First-principles data

GFN1-xTB (tight binding) gives CSi₃ (Pm, no. 6) a density of states within about 0.4 eV of the Fermi level of 0.185 states/eV per atom.
r²SCAN gives PbSi₅Ge₄C₂ (Cm, no. 8) a density of states within about 0.4 eV of the Fermi level of 0.089 states/eV per atom and an energy of mixing from PbSi5Ge6 and PbSi5C6 in the Cm structure of 246.1 meV/atom.
GGA-PBE predicts that a zirconium-for-titanium substitution in TiNbC₂ (R3̄m, no. 166) (1/7 substitution) has a density of states within about 0.4 eV of the Fermi level of 0.317 states/eV per atom.
GGA-PBEsol gives a neutral vanadium vacancy in VSnO₄ (Cmmm, no. 65) (supercell of 24 atoms) (remark: doubtful) a density of states within about 0.4 eV of the Fermi level of 0.334 states/eV per atom and a largest spin moment on one atom of 0.044 μB.